DFT results

Task: estimate the rev-vdW-DF2 result for the band of the Si-O stretch of O bonded to Si and Sn (mixed with the Sn-O stretch of O bonded to Si and Sn; one mode per cell) at the reacting site before the step Sn-O-H* + HfCl4 → Sn-O-HfCl3* + HCl (earlier: SnCl4 binds at O-H and loses Cl as HCl, then H2O replaces the grafted group's Cl with OH, releasing HCl (three times)) on α-cristobalite SiO2(101) with 4.9 single silanols per nm² (1.6 nm² cell).
Answer: average bond length for the stretching mode 1.620 angstrom